DFT results

r²SCAN+rVV10 run on trimethylindium on clean Ru(0001), coverage 0.99 per nm², reacted: split into InCH3 (on Ru) and 2 × CH3 (on Ru), 2 In-C bonds opened finished: shortest In(adsorbate)-Ru(surface) bond length = 2.69 Å, shortest C(adsorbate)-Ru(surface) bond length = 2.28 Å